Calculated properties

At the DFT-PBE level, ZnGe2O5 (Cmcm) shows a shear modulus (Hill average) of 62.59 GPa, a Young's modulus (Hill average) of 166.8 GPa, a highest zone-centre vibration of the computed cell of 805.0 cm⁻¹, a Poisson's ratio (Hill average) of 0.333, a longitudinal speed of sound in a polycrystal of 6.796 km/s and a transverse speed of sound in a polycrystal of 3.403 km/s.
According to DFT-PBEsol, Ga substituting for Al (6-fold site) in Al2SiO5 (Pnnm) (1 in 8) has a substitution energy of 3.05 eV.
At the DFT-HSE06 level, a sheet of SnGeSSe (remark: doubtful: the step to a band edge, which was taken from another method's bands, may not hold here) shows an ionization energy of 4.65 eV.
According to DFT (LDA), MoVN2(10-10) (P-3m1) (9.6 Å film) has a work function of 4.56 eV.
According to DFT-PBE, In4AgNi (I422) has a formation energy of -0.04 eV/atom.
According to DFT-PBE, TaVO4(100) (Cmmm) (13.2 Å film) has a net magnetic moment of 0.32 μB/atom.
According to DFT-r2SCAN, AgVOSe (Pmm2) has a density of states within about 0.4 eV of the Fermi level of 0.372 states/eV per atom, a spin polarisation near the Fermi level of 90.96 % and a largest spin moment on one atom of 1.954 μB.
At the DFT-PBE level, a neutral V_Te center (next to 3 Pd) in PtPdTe2Se2 (P3m1) (24-atom cell) shows a density of states within about 0.4 eV of the Fermi level of 0.413 states/eV per atom.